orthorhombic VWMoSi6 in Fmm2 was studied in PBE, where its density of states within about 0.2 eV of the Fermi level equals 0.334 states/eV per atom.
Within HSEsol, N on the O site (N_{O}) (next to 2 Mg and 2 Zn) in orthorhombic MgZn3O4 in Pmm2 (25% N) is found to have a calculated gap between filled and empty levels of 0.000 eV.